Q: What does r2SCAN meta-GGA give for orthorhombic CaPdIn2 in Cmcm?
A: The density of states within about 0.2 eV of the Fermi level is 0.386 states/eV per atom.

Task: estimate the BEEF-vdW result for orthorhombic Sc5BiSe4 in Immm.
Answer: density of states within about 0.2 eV of the Fermi level 0.609 states/eV per atom

Q: What does optB88-vdW give for the (110) monoclinic Ba4PtAg2 surface in C2/m (13.5 Å thick)?
A: The density of states within about 0.2 eV of the Fermi level is 0.610 states/eV per atom.

Task: estimate the r2SCAN meta-GGA result for the (100) orthorhombic LaAuGaAl2 surface in Imm2 (6.5 Å thick) (remark: doubtful).
Answer: density of states within about 0.2 eV of the Fermi level 0.440 states/eV per atom

Q: What does DFT-LDA give for the (111) cubic Cs2BiF6 surface in Fm-3m (10.7 Å thick) (remark: doubtful: the average over energy may be far from the value at the Fermi level itself, and can even change the other way)?
A: The density of states within about 0.2 eV of the Fermi level is 0.546 states/eV per atom.

Q: What does DFT-LDA give for the (11-20) rhombohedral CaYSeS surface in R3m (4.0 Å thick)?
A: The density of states within about 0.2 eV of the Fermi level is 0.789 states/eV per atom.

Task: estimate the GGA-PBEsol result for the (110) tetragonal SrMoF6 surface in I4/m (13.0 Å thick) (remark: doubtful: the average over energy may be far from the value at the Fermi level itself, and can even change the other way).
Answer: density of states within about 0.2 eV of the Fermi level 0.801 states/eV per atom

Q: What does GGA-PBEsol give for the (100) surface of Pd3Au2AgSn6 in C2/m (6.6 Å film)?
A: The density of states within about 0.2 eV of the Fermi level is 0.446 states/eV per atom.

Task: estimate the GGA-PBEsol result for the (001) monoclinic Ti2W2C3 surface in C2/m (10.3 Å thick).
Answer: density of states within about 0.2 eV of the Fermi level 0.520 states/eV per atom

Q: What does rMS-RPBEl give for a (001) thin film of La3Pt3P2 (slab thickness of about 8 Å, indexed in the ordered cell, Pt atoms nearest the surface replaced with Ag)?
A: The density of states within about 0.2 eV of the Fermi level is 0.606 states/eV per atom.

Q: What does GGA-PBEsol give for the (10-11) surface of ThCd2 in P6/mmm (10.6 Å film) (remark: doubtful)?
A: The density of states within about 0.2 eV of the Fermi level is 0.756 states/eV per atom.

Q: What does HSE06 hybrid DFT give for the (100) tetragonal V2In surface in I4/mmm (6.3 Å thick)?
A: The density of states within about 0.2 eV of the Fermi level is 0.673 states/eV per atom.

Q: What does optB88-vdW give for the (11-20) trigonal AuSnAs surface in P3m1 (7.8 Å thick)?
A: The density of states within about 0.2 eV of the Fermi level is 0.453 states/eV per atom.

Task: estimate the r2SCAN+rVV10 result for the (100) monoclinic Ti2NiAs surface in P2_1/m (9.3 Å thick).
Answer: density of states within about 0.2 eV of the Fermi level 0.881 states/eV per atom

Task: estimate the DFT-LDA result for the (10-11) rhombohedral MgNi2In4 surface in R-3m (7.4 Å thick) (remark: doubtful).
Answer: density of states within about 0.2 eV of the Fermi level 0.581 states/eV per atom

Task: estimate the DFT-LDA result for the (110) monoclinic Nb2W3Mo6 surface in C2/m (8.8 Å thick).
Answer: density of states within about 0.2 eV of the Fermi level 0.871 states/eV per atom